Simulation summary

formula & symmetry & functional & VRH shear modulus G [GPa] & Young's modulus E in the Hill approximation [GPa] & elastic stiffness constant C$_{11}$ [GPa] & elastic stiffness constant C$_{12}$ [GPa] & elastic stiffness constant C$_{13}$ [GPa] & elastic stiffness constant C$_{33}$ [GPa] \\
\hline
tetragonal AuAg$_2$Zn & I4/mmm & PET-OMAD-S (machine-learned potential) & 22.69 & 64.09 & 135.1 & 126.6 & 104.2 & 153.7 \\